Simulation summary

According to HSE, Cu-site Sc in Pt2CuAl (space group P4/mmm) (site fraction 1/8) has a density of electronic states g(E) within roughly 0.4 eV on either side of the Fermi level of 0.205 states/eV per atom.

At the r²SCAN level, Sc-site La in ScTaAl4 (space group F-43m) (site fraction 1/4) shows a density of electronic states g(E) within roughly 0.4 eV on either side of the Fermi level of 0.311 states/eV per atom.

At the GGA-PBEsol level, Cs4Ga2H8ClF (space group I4/mmm) shows a volume of 22.7 Å3/atom.

At the PBEsol+DMFT level, the (10-10) CuAuO2 surface (space group P63/mmc) (t_film = 10.3 Å) shows a max. long-lived d moment (PM state) of 0.323 μ_B, a maximum short-time (τ = 0) d-shell moment of 0.868 μ_B and a mass enhancement m*/m of 1.523.